r2SCAN+rVV10 predicts that Ag2SiSe3 (P21/c) has a mean electron effective mass of 0.17 m_e.
PBEsol gives tetragonal K2LiAg3V2O8 (#81) a mean electron effective mass of 0.85 m_e.
MS1 predicts that a sheet of trigonal GeGaSbSe (#156) (2 layers) has a mean electron effective mass of 0.15 m_e.
TASK gives a sheet of Mo2S2SeTe (C2/m) (3 layers) (remark: doubtful) a mean electron effective mass of 0.60 m_e.
BEEF-vdW predicts that monoclinic Ge4SeTe3 (#13) has a mean electron effective mass of 0.09 m_e.
r2SCAN gives tetragonal RbMnCl3 (#127) (remark: not the ground state; doubtful) a mean electron effective mass of 1.23 m_e.
M11-L predicts that tetragonal LaScVAsO8 (#119) has a mean electron effective mass of 1.54 m_e.
PBEsol predicts that rhombohedral PbTaNbV2O11 (#160) has a mean electron effective mass of 0.87 m_e.
PBEsol predicts that orthorhombic MgTa2Se2S2 (#58) (remark: doubtful: the gap is so narrow that the bands may be inverted) has a mean electron effective mass of 0.56 m_e.
PBEsol predicts that monoclinic KAl2NbO6 (#15) has a mean electron effective mass of 0.71 m_e.
HSE06 gives tetragonal NaGaSe2 (#122) a mean electron effective mass of 0.23 m_e.
PBEsol predicts that orthorhombic SrScAgTe3 (#63) (remark: doubtful: the gap is so narrow that the bands may be inverted) has a mean electron effective mass of 0.62 m_e.
MS-PBEl predicts that monoclinic Cs2In2As2O (#12) has a mean electron effective mass of 0.19 m_e.
r2SCAN predicts that monoclinic Mg6STeSe4 (#12) (remark: doubtful) has a mean electron effective mass of 0.30 m_e.
mBJ predicts that Mg3Zn5O8 (Pm) has a mean electron effective mass of 0.40 m_e.
HSE06 predicts that tetragonal Cs5AuBr4 (#139) has a mean electron effective mass of 0.49 m_e.
HSE06 predicts that monoclinic Li2BaSiSTe3 (#8) has a mean electron effective mass of 0.34 m_e.
HSE03 gives cubic PdTl2Cl6 (#225) a mean electron effective mass of 0.72 m_e.
r2SCAN gives orthorhombic K2TlInAu4I8 (#16) (remark: doubtful) a mean electron effective mass of 1.00 m_e.
WC gives rhombohedral RbSbTe2 (#160) a mean electron effective mass of 0.14 m_e.
MGGAC gives NaLi4NBr2 (R-3m) a mean electron effective mass of 0.39 m_e.
PBEsol gives Rb2Li4Br5Cl (C2) a mean electron effective mass of 0.36 m_e.
LDA gives CaZnO2 (Pnma) a mean electron effective mass of 0.33 m_e.
HISS predicts that a sheet of ZnTe (R-3m) (3 layers) has a mean electron effective mass of 0.12 m_e.